DFT (r2SCAN) run on Gd2Fe17C3 (space group No. 166), (10-11)-oriented surface finished: γ_surf = 2.32 J m⁻²
a photodiode's simulation (drift-diffusion, with HSE06's gap and AMSET on r²SCAN's bands) run on Bi3SbS6 (space group No. 11) finished: bandwidth (BW) as a photodiode = 1.40 GHz, bandwidth-efficiency product (BEP) = 1.40 GHz, J_sat = 293.9 A/cm², quantum efficiency under 355 nm illumination = 100 %
hybrid DFT (HSE06) run on Cd2ZnTe2Se (space group No. 36) finished: calculated min. direct gap = 1.69 eV, calculated Eg^SOC = 1.47 eV
DFT (PBEsol) run on Ba3Pd2Au3 (space group No. 63), wavelength: 633, thickness: 10 finished: CIE 1976 colour parameter b* = 1, C* value in CIELAB colour space = 2, solar absorptivity of a planar surface = 52 %, luminous transmittance in daylight (10 nm film) = 38 %, hyperbolic bandwidth = 0.00 eV, polarization contrast in reflectance at 633 nm = 5 points
r²SCAN+rVV10 run on Li2Pd3Au7 (space group No. 69) finished: B0 = 142 GPa
DFT (r2SCAN) run on VZn (space group No. 123) finished: calculated E_gap = 0.00 eV
DFT (r2SCAN) run on β-Mn-type Mo3Al2C, (210)-oriented surface finished: γ_surf = 2.42 J m⁻²
r²SCAN+rVV10, averaged at 300 K run on ZrMo2O8 (space group C2/c) finished: avg. mh* = 3.47 m_e